Simulation summary

hexagonal lanthanum sesquioxide (space group P$\bar{3}$m1), Zn substituting for La, charge +1, spin 1, about Cs symmetry, nucleus: La with 7 O at 2.34 to 2.79 Å, 2.79 Å from the atom with the most spin, mean of 2 alike; DD-PBE0 on HSE06 geometries (remark: a lower, rearranged state exists; the isotropic part lacks core polarization); A$_{iso}$(¹³⁹La): -5.78 MHz; anisotropic HF constant b of ¹³⁹La (defined by A∥ = a + 2b): -0.54 MHz
ZrO$_2$ glass, reaction Zr-O + HBr → Zr-Br + H-O of one molecule with one Zr-O bond, single reaction site picked for a low TS: breaking bond 1.96 Å, first shell of attacked Zr 6 O, first shell of leaving O 2 Zr, angle at leaving atom 146°; PBE0-D3(BJ) on r2SCAN+rVV10 geometries (remark: barely checked against measurements; a learned potential made the glass; other bonds change too; probably about 0.2 eV too low, to judge by coupled cluster on molecules; the search is unsure in glasses with a metal); TS energy (relative to the isolated molecule and bare glass): 1.12 eV
zinc-blende InP (space group F-43m), Be on In's site next to P on In's site, charge +1, Cs symmetry, local vibrational mode: the 9th highest of 14 found about its light atoms, mostly of atoms other than the defect's Be and P, in a phonon gap; r²SCAN (remark: its lab check passed, but had no case like this; further local modes may be missing; the cell may be too small); harmonic vibrational wavenumber: 252 cm⁻¹
gallium monoarsenide, Na substituting for Ga, q = -1, S = 1/2, approximately C_3v symmetry; HSE06; summed spin population Σρ(As): 0.88 electrons; summed spin population Σρ(Ga): 0.05 electrons; summed spin population Σρ(Na): 0.07 electrons
m-hafnium(IV) oxide, complex formed by Si substituting for Hf and interstitial Cu, charge 0, spin 1/2, about C1 symmetry, nucleus: Si with 3 O at 1.64 to 1.67 Å, 1 Cu at 2.16 Å and 1 Hf at 2.85 Å, part of the defect, 2.16 Å from the atom with the most spin; PBEsol on HSE06 geometries; spin-up minus spin-down electron count in the atom's Voronoi cell: 0.270 electrons
anatase (titanium(IV) oxide), Ni substituting for Ti, charge -2, spin 1, about D2d symmetry, nucleus: Ni with 6 O at 2.01 to 2.09 Å, part of the defect and with the most spin; PBEsol on HSE06 geometries (remark: transition-metal guests' couplings missed their lab check; the orbital term is left out, and may be large); ⁶¹Ni anisotropic hyperfine interaction constant b (A$_∥$ = a + 2b): 0.39 MHz
ZrO$_2$ (polar orthorhombic Pca2₁) doped with Ho on 18.8% of the cation sublattice and charge-balanced by vacancies on 4.69% of O sites, stress-free, Zr$_{26}$Ho$_6$O$_{61}$ SQS supercell, one configuration; PBEsol (remark: the polar phase is strongly distorted; a more distorted form of the stress-free polar phase is lower); ⟨ε^S⟩, static relative permittivity: 30.1; κ along the long axis a (static, fixed strain): 23.9; constant-strain static dielectric constant, b-axis component: 28.3; static dielectric constant parallel to the polarization axis c at constant strain: 38.2
N on O's site near the interface of amorphous Al2O3 on amorphous InGaZnO4, 2.7 Å into the amorphous Al2O3 from interface 1; HISS (remark: one site in one model; shallow levels aren't counted; includes a wider rearrangement of the stack; a more oxidized form may be more stable; its depth differs with its charge); stable charge state at the VBM of amorphous InGaZnO$_4$: 5 e; most stable charge state when E$_F$ lies at the CBM of a-InGaZnO$_4$: -1 e
SiC (space group P63mc), Be on Si's site at the C core of the basal 90° Shockley partial, 4H polytype, Burgers vector 1/3⟨1-100⟩, line along ⟨11-20⟩, glide plane (0001), core structure: glide set, with the double-period reconstruction, one defect per 12.3 Å of line; HSE06 on r2SCAN geometries (remark: not checked against measurements); equilibrium charge state q at the dislocation core for E$_F$ = E$_{VBM}$ + E$_g$/2: -1 e; lowest-formation-energy charge state in the bulk crystal, E$_F$ at midgap: -2 e; charge transition level ε(0/-1) at the dislocation core, relative to the bulk VBM: 1.18 eV; charge transition level ε(-1/-2) at the dislocation core, relative to the bulk VBM: 2.04 eV; charge transition level ε(0/-1) in the bulk, relative to the VBM: 0.26 eV; charge transition level ε(-1/-2) in the bulk, relative to the VBM: 1.12 eV
α-aluminum(III) oxide (space group R$\bar{3}$c), complex formed by Zn substituting for Al and interstitial Cu, charge +1, spin 1/2, about C1 symmetry, nucleus: Al with 6 O at 1.83 to 1.97 Å and 1 Cu at 2.28 Å, 2.28 Å from the atom with the most spin; PBEsol on HSE06 geometries (remark: the isotropic part lacks core polarization); isotropic hyperfine parameter a for ²⁷Al: -5.06 MHz; ²⁷Al anisotropic hyperfine constant b (A∥ = a + 2b): 0.77 MHz
the product complex of the gas-phase protolysis NbCp(CO)4 + HI → NbI(CO)4 + CpH, singlet; ωB97X-D3(BJ); H-C bond distance (bond that forms during the reaction): 1.10 Å; H-C Mayer bond order (bond formed by the reaction): 0.95
SiF$_3$-OSi(CH$_3$)$_3$ cluster (model of a silylated oxide or low-k film) undergoing Si-O bond scission by water in aqueous solution, associative reaction in pure water with 3 more waters included explicitly; r2SCAN-D4/SMD//B3LYP-D4 (remark: this method missed its lab check); ΔG‡(25 °C, largest rise from reactants or any earlier minimum): 38.5 kJ mol⁻¹; lg(k/s⁻¹) per bond from Eyring theory in pure H2O at 25 °C: 6.1
c-[CH(O)CHCHCHCHCH]* → CHCHCHCHCHCHO* on Rh(100); RPBE//rev-vdW-DF2 (remark: not checked against measurements); reaction energy with each species adsorbed separately: -0.41 eV
gaseous ZnH2, name: zinc dihydride; binary-encounter-Bethe (BEB) theory on G0W0 levels//ωB97X-D3(BJ) (remark: not checked against measurements); electron-impact TICS at 100 eV: 4.04 Å²; electron-impact TICS at 200 eV: 3.51 Å²; electron-impact TICS at 500 eV: 2.40 Å²; electron-impact TICS at 1000 eV: 1.59 Å²
ZnI* → Zn* + I* on Cu(111); optB88-vdW//rev-vdW-DF2 (remark: this method puts whole depositions too far uphill; an adsorbate has partly split); reaction energy with each species adsorbed separately: -0.07 eV
tantalum(III) nitride (space group P$\bar{6}$2m), Cd$_{i}$ migration; optB86b-vdW on r2SCAN geometries (remark: not checked against measurements; may not be converged with the cell's size); formation energy of the highest transition state for Cd migration, referenced to bulk Cd: 13.74 eV
loss of one H atom from adsorbed CH$_3$CH(CH$_2$)CH$_3$ to the surface, forming CH$_3$C(CH$_2$)CH$_3$* and H*, on Al-terminated Ni$_2$Al$_3$(10$\bar{1}$1); harmonic transition-state theory on RPBE//rev-vdW-DF2 (remark: the barrier may be too low, as DFT didn't follow the whole path); log10 of the forward rate coefficient in s⁻¹ at 200 °C: 4.1; log10 of the forward rate coefficient in s⁻¹ at 300 °C: 5.7; log10 of the forward rate coefficient in s⁻¹ at 400 °C: 6.8; log10(k$_{rev}$/s⁻¹) at 300 °C, per site at unit coverages: 5.0
zircon-type hafnium(IV) silicate, complex formed by N substituting for O and P substituting for Si, charge +1, spin 1/2, about Cs symmetry, nucleus: P with 3 O at 1.54 Å and 1 N at 1.63 Å, part of the defect, 1.63 Å from the atom with the most spin; HSE06 (remark: the isotropic part lacks core polarization); ³¹P Fermi contact hyperfine constant: -88.2 MHz; axial hyperfine parameter b of phosphorus-31 (with A∥ = a + 2b): -2.19 MHz
gas-phase protolysis Ir(acac)(CO)2 + (CH3)3CNH2 → Ir((CH3)3CNH)(CO)2 + Hacac, Hacac: acetylacetone (enol), acac: acetylacetonate; PBE0-D3(BJ)//ωB97X-D3(BJ) (remark: the same calculation in ωB97M-V missed its lab check on transition metals' reaction enthalpies); reaction enthalpy ΔH$_r$ (298 K): 114.0 kJ mol⁻¹
Ni3Si (space group Pm-3m), Ar migration by the interstitial mechanism, at rest Ar takes a site of Si and pushes that atom out, at the highest saddle for diffusion in three dimensions, Ar next to 9 Ni and 4 Si, host Ni displaced off the lattice sites; r²SCAN; shortest Ar-Ni interatomic distance: 2.31 Å; shortest Ar-Si interatomic distance: 2.69 Å; Ar–vacancy distance (vacancy on the nearest ideal Ni site): 0.08 Å
isolated Na atom on a single WSe$_2$ layer; r2SCAN+rVV10 (remark: this method missed its lab check on barriers); hopping barrier along the easiest diffusion direction: 0.070 eV
IGZO (space group R3m), Ti substituting for Ga, modeled as ordered, q = +1 defects at 1E20/cm³, 300 K, single-mode relaxation-time approximation, no phonon scattering by electrons or holes; HSE06 (partly with r2SCAN force constants) + T-matrix and Boltzmann transport (remark: the same calculation in r2SCAN missed its lab check on dopants that give free carriers; the defect's scattering is probably a little low; the real, disordered material conducts heat much less well); phonon mean free path at 50% cumulative thermal conductivity: 150 nm
Ga$_2$O$_3$ in the amorphous phase, Ga atom (bonded to 5 O; to 4 O without the defect; 2.70 Å from the defect) at interstitial H (charge -1; as a hydroxyl; nearest metals Ga at 2.5 Å, Ga at 2.5 Å, Ga at 2.7 Å, Ga at 2.9 Å and Ga at 3.1 Å); r²SCAN (remark: not checked against measurements; a learned potential made the glass; metals trap two of the electrons; without the cell's charged background, about 0.2 eV higher per unit of positive charge; with the core hole its sign may differ); Ga 1s binding energy shift in the initial-state approximation, relative to the Ga mean in the pristine film: -0.26 eV; initial-state chemical shift of the Ga 1s XPS binding energy from the same atom's defect-free value: -0.09 eV
amorphous 5:1:6 indium-gallium-zinc oxide, O atom (bonded to 3 In and 1 Zn; 3.05 Å from the defect) at an O vacancy holding one H (charge -1; as H on metal; the missing O was bonded to 3 In and 1 Zn; nearest metals Zn at 1.7 Å, In at 1.9 Å, In at 2.7 Å, Zn at 3.1 Å and In at 3.2 Å); HSE06 on r2SCAN geometries (remark: such values missed their lab check; a learned potential made the glass; metals trap two of the electrons, and in HSE06 such forms are almost never as stable as charge +1; the sign means little, as η is near 1); C_Q (e²qQ/h) of ¹⁷O: -1.57 MHz
reaction Ni(tmeda)Cl2* → Ni(tmeda)Cl* + Cl* on Ni/Si-terminated NiSi(111) precovered with 2.6 N(CH3)2 per nm², 1.54 nm² cell, tmeda: tetramethylethylenediamine; harmonic transition-state theory on optB88-vdW//rev-vdW-DF2 (remark: the same calculation in rev-vdW-DF2 missed its lab check on clean surfaces' barriers; an adsorbed state may be short-lived; the barrier may be too high, as the path starts above the reactants' lowest state; may be too fast, as any rise to the separated fragments isn't counted); log10 of the forward rate coefficient in s⁻¹ at 200 °C: 6.6; log10 of the forward rate coefficient in s⁻¹ at 300 °C: 7.7; log10 of the forward rate coefficient in s⁻¹ at 400 °C: 8.4
α-AlF3(01-12) at its fivefold site, reaction Al* + 3 F* + Htfac(g) → Al vacancy + AlF2(tfac)(g) + HF(g) (tfac = trifluoroacetylacetonate) at a top Al atom (originally bonded to 5 F), 1.92 nm² cell; RPBE//r2SCAN+rVV10 (remark: r2SCAN+rVV10 missed its lab check on which materials etch); overall reaction energy per atom removed: 2.50 eV
hafnium zirconate (space group Pc), complex formed by Ta substituting for Hf and a Hf vacancy, polar orthorhombic phase, Hf and Zr in alternate (001) planes, charge -1, atom: Hf with 6 O at 2.01 to 2.22 Å, 3.9 Å from the defect; r2SCAN ΔSCF (remark: such values missed their lab check, which had only other elements; the frozen core may make Hf's shifts 10 to 20% too large); Hf 4f core-level shift relative to the perfect crystal: -0.03 eV; initial-state contribution to the Hf 4f core-level shift relative to the perfect crystal: -0.04 eV; final-state relaxation contribution to the Hf 4f BE shift from the perfect-lattice value: 0.01 eV
Mo3Si (space group Pm-3n), dissolved Ti, rich limits set by the pure elements or spontaneous vacancies, ignoring other compounds; r²SCAN (remark: this method missed its lab check); equilibrium E$_a$ for Mo-vacancy-assisted diffusion from the ground-state site, Mo-rich: 5.51 eV; Q (V_Mo mechanism, equilibrium, Si-rich, from the most stable site): 5.07 eV
shorted parallel-plate capacitor made of (0001)-oriented WZ Al$_{0.67}$Sc$_{0.33}$N and (111)-oriented, titanium-terminated TiN electrodes, 8 cation planes thick, ordered alloy with zigzag chains of the rarer cation, rock-salt TiN strained to fit the film, abrupt single-domain model, with Al in place of all the outermost cations at its top interface, at the bottom electrode; PBEsol on r2SCAN+rVV10 geometries (remark: the same calculation in r2SCAN+rVV10 missed its lab check; the electrode is strained by up to 5.6%; includes any change in the interface's bonding); change in electron Schottky barrier height on polarization reversal (P away from minus toward the electrode): -1.12 eV
a-InGaO (In:Ga = 1:2), O atom (neighbours Ga at 1.87 Å (which has 4 O), Ga at 1.88 Å (4 O), Ga at 1.91 Å (4 O)), melt-quench model no. 5, without defects, 1 eV smearing, energy calibration from the experimental ZnO peak position; LAK with a full core hole on r2SCAN geometries (remark: not checked against measurements; a learned potential made the glass); X-ray absorption cross-section σ at O K-edge peak 1 of 2: 1.42 Mb; absolute height of the 2nd of 2 peaks in the oxygen K-edge absorption spectrum: 1.08 Mb
alpha-quartz GeO2 (space group P3121), Se on O's site; r2SCAN with HSE06 band edges (remark: such peaks were too low in GaN); emission peak energy for radiative electron capture in charge state +1: 2.46 eV
reaction W((CH3)3CN)2(N(CH3)2)2(g) + 5 chd(g) → W(s) + 5 cyclo[CH2CH2CH2CH2CHCH](g) + 2 CH3C(CH2)CH3(g) + 4 HCN(g), chd: 1,3-cyclohexadiene; ωB97M-V with measured sublimation enthalpies (remark: this method missed its lab check); Δ$_r$H(298 K): 0.73 eV